Calculated properties

r2SCAN run on tetragonal CaMgH (space group P4/nmm) finished: volume per atom = 20.9 Å³/atom
r2SCAN+rVV10 run on monoclinic La5B2O2N4 (space group C2/m) finished: volume per atom = 15.1 Å³/atom
PBEsol run on cubic Ca4MgRh6Sb6 (space group Im-3m) finished: PBEsol orientation-averaged coefficient of linear thermal expansion α at 300 K in the full quasiharmonic approximation = 12.0 ppm/°C, fraction of the positive thermal expansion canceled by negative-Grüneisen modes at 300 K (PBEsol) = 0.0 %
r2SCAN run on monoclinic LiPSe3 (space group C2/m) finished: volume per atom = 24.2 Å³/atom
r2SCAN run on Lu7Y2Pd6Cu (space group C2/m) finished: largest atomic magnetic moment = 0.09 Bohr magnetons, μ_0M_s = 0.03 T, absolute value of the spin polarization at E_F = 9 %, energy of the lowest non-ferromagnetic order relative to the ferromagnetic state = 13 meV per magnetic atom
rev-vdW-DF2 run on triclinic P2TeO7 (space group P-1) finished: volume per atom = 12.8 Å³/atom
r2SCAN+rVV10 run on orthorhombic Na2GeAs2 (space group Ibam) finished: volumetric mass density = 3.61 g cm⁻³, energy relative to competing phases = 32 meV/atom, E_coh = 2.88 eV per atom
phonons alone in r2SCAN, at 300 K run on hexagonal LaGaAl (space group P-6m2) finished: electron MFP at 300 K from r²SCAN = 4.8 nm
r2SCAN run on orthorhombic KCu4Te4Se (space group Immm) finished: volumetric mass density = 5.45 g cm⁻³, energy relative to competing phases = 28 meV/atom, E_coh = 3.10 eV per atom, density of states at the Fermi level = 0.33 per eV per atom
r2SCAN run on hexagonal BaPtSb (space group P-6m2) finished: volumetric mass density = 8.42 g cm⁻³, energy relative to competing phases = -66 meV/atom, E_coh = 4.51 eV per atom, density of states at the Fermi level = 0.59 per eV per atom
r2SCAN+rVV10 run on hexagonal Ca2Au2SiAs (space group P-6m2) finished: volumetric mass density = 7.28 g cm⁻³, energy relative to competing phases = 34 meV/atom, E_coh = 4.15 eV per atom, density of states at the Fermi level = 0.33 per eV per atom
r2SCAN with independent particles and HSE06's gap run on rhombohedral barium titanate finished: IPA optical dielectric constant = 4.87, V-number = 22.9, polarization-dependent absorption edge shift = 0.01 eV, absorption coefficient at 589 nm = 0.00 per μm [measured: BaTiO3 (P4mm): electronic permittivity = 5.8 (square of refractive index)]